{"formula": "Li2TlI3", "sg": "#115", "case": "pressurized to 4 GPa", "xc": "DD-RSH-CAM+SOC", "computed VBM–CBM gap [eV]": 3.3}
{"formula": "CsSrF3", "sg": "R-3c", "xc": "GW (G0W0@PBEsol)", "computed VBM–CBM gap [eV]": 9.6}
{"formula": "CaTi2Au3", "sg": "#123", "xc": "DFT (LDA)", "computed VBM–CBM gap [eV]": 0.0}
{"formula": "MgZn5O6", "sg": "#21", "xc": "DFT-HSE06", "computed VBM–CBM gap [eV]": 2.8}
{"formula": "ordered In0.5Al0.5N", "sg": "#166", "xc": "DFT-r2SCAN", "computed VBM–CBM gap [eV]": 2.5, "experiment": "In0.5Al0.5N (alloy, wurtzite, P63mc): optical gap 2.56 eV (film, sputtered on sapphire, degenerate n-type 10^20-10^21 cm-3, Burstein-Moss shifted)"}
{"formula": "CaMgLaAg", "sg": "#216", "xc": "DFT-HSE06", "computed VBM–CBM gap [eV]": 0.0}
{"formula": "L12 HfPt3", "case": "biaxial ε_∥ = -1.5%, (001) plane", "xc": "DFT-HSE06", "computed VBM–CBM gap [eV]": 0.0}
{"formula": "YSbO4", "sg": "#88", "xc": "DFT-HSE06", "computed VBM–CBM gap [eV]": 4.5}
{"formula": "Ba2AgAs", "sg": "#160", "case": "cell parameters taken from Ba2AgP", "xc": "TPSS", "computed VBM–CBM gap [eV]": 0.7}
{"formula": "D022 VPd3", "sg": "#139", "xc": "PBEsol+SOC", "computed VBM–CBM gap [eV]": 0.0}
{"formula": "ordered Cs0.2Rb0.8I0.4Cl0.6", "sg": "#71", "xc": "HSE12s", "computed VBM–CBM gap [eV]": 5.0}
{"formula": "ZrTeS4", "sg": "#10", "xc": "HSE06+D3(BJ)", "computed VBM–CBM gap [eV]": 1.3}
{"formula": "B4PAsSb2", "sg": "#25", "xc": "PBEsol+SOC", "remark": "doubtful: the gap is so narrow that the bands may be crossed or inverted", "computed VBM–CBM gap [eV]": 0.1}
{"formula": "TaTiC", "sg": "#8", "xc": "SCAN+rVV10", "computed VBM–CBM gap [eV]": 0.0}
{"formula": "CdSn3TeSSe2", "sg": "#38", "case": "cell parameters taken from CdZn3TeSSe2", "xc": "DFT-HSE06", "computed VBM–CBM gap [eV]": 0.0}
{"formula": "Mg3Ru2Ag", "sg": "#123", "xc": "DFT-HSE06", "computed VBM–CBM gap [eV]": 0.0}
{"formula": "HfV3B8", "sg": "#191", "xc": "TM", "computed VBM–CBM gap [eV]": 0.0}
{"formula": "Ta8ZrNb", "sg": "P-1", "xc": "DFT-HSE06", "computed VBM–CBM gap [eV]": 0.0}
{"formula": "In4NP2As", "sg": "#160", "case": "pressurized to 8 GPa", "xc": "v2-sregTM", "computed VBM–CBM gap [eV]": 0.0}
{"formula": "In4N2PSb", "sg": "#156", "case": "cell parameters taken from In4N2PAs", "xc": "DFT-HSE06", "computed VBM–CBM gap [eV]": 0.0}
{"formula": "Ti3AuAl2", "sg": "P4/mmm", "case": "on the lattice of Ti3CuAl2", "xc": "HSE12", "computed VBM–CBM gap [eV]": 0.0}
{"formula": "Hf4SnPbAs6", "sg": "I-42m", "case": "+1.6% biaxial strain in the (100) plane", "xc": "DFT-HSE06", "computed VBM–CBM gap [eV]": 0.0}
{"formula": "ordered Ag2CdIn0.5Ga0.5", "sg": "#65", "xc": "DFT-HSE06", "computed VBM–CBM gap [eV]": 0.0}
{"formula": "VNi2Sn", "sg": "Fm-3m", "case": "on the lattice of NbNi2Sn", "xc": "LDA (VWN)", "computed VBM–CBM gap [eV]": 0.0}
{"formula": "HfWSi", "sg": "#62", "xc": "DFT-HSE06", "computed VBM–CBM gap [eV]": 0.0}
{"formula": "ordered In0.6Ga0.4P0.6As0.4", "sg": "#44", "case": "+2% biaxial strain in (001), no Poisson relaxation", "xc": "DFT-HSE06", "computed VBM–CBM gap [eV]": 0.9}
{"formula": "MnCo4Al2In", "sg": "#47", "xc": "AM05", "computed VBM–CBM gap [eV]": 0.0}
{"formula": "Ta2CrIr", "sg": "P4/mmm", "xc": "DFT-HSE06", "computed VBM–CBM gap [eV]": 0.0}
{"formula": "Ti2HgCl4", "sg": "#12", "case": "pressurized to 1 GPa", "xc": "HSE06+D3(BJ)", "computed VBM–CBM gap [eV]": 0.6}
{"formula": "Hf4ZnC2P", "sg": "#187", "xc": "DFT-HSE06", "computed VBM–CBM gap [eV]": 0.0}
{"formula": "CaTlSeCl", "sg": "#160", "xc": "DFT-HSE06", "computed VBM–CBM gap [eV]": 3.1}
{"formula": "ordered RbCaP0.5As0.5", "sg": "#99", "xc": "PBEsol+D3", "computed VBM–CBM gap [eV]": 1.3}